{"formula": "pristine C54-TiSi2(001)", "case": "reaction MoO2Cl2 → MoOCl2* + O* at a full inhibitor layer of aniline (bound by aniline → C6H6N* + H*; 4.5 per nm²), A = 1.57 nm², P = 10 Pa", "xc": "transition-state theory on optB88-vdW//r2SCAN+rVV10", "remark": "not checked against measurements; from a constrained structure, not a true saddle; the slab has a lower form; the top may be a constrained point on the way into the layer; with estimated vibrations", "lg(k/s⁻¹) for the reaction starting from the adsorbed state, 400 °C": 1.0}